[r²SCAN] low-density a-InGaZnO4 model with ρ = 5.53 g·cm⁻³, O atom (bonded to 1 In, 1 Ga and 1 Zn; 3.21 Å from the defect) at interstitial H (charge +1; as a hydroxyl; nearest metals Ga at 2.4 Å, In at 2.7 Å, Ga at 2.8 Å, Zn at 2.9 Å and In at 3.5 Å) (remark: not checked against measurements; a learned potential made the glass; without the cell's charged background, about 0.2 eV higher per unit of positive charge; with the core hole its sign may differ): O 1s XPS binding energy shift (initial-state approximation) referenced to the mean of all O sites in the defect-free film = 0.08 eV, initial-state ΔBE(O 1s) vs. the same atom without the defect = 0.02 eV